First-principles data

r2SCAN+rVV10 gives a wurtzite AlN(0001) film sandwiched between two Ta(111) electrodes under short-circuit boundary conditions (film: 8 cation layers, single domain, electrodes: BCC Ta strained to film, interfaces: abrupt) (remark: not checked against measurements) an avg. out-of-plane polar cation–anion offset (bulk) of 0.59 Å.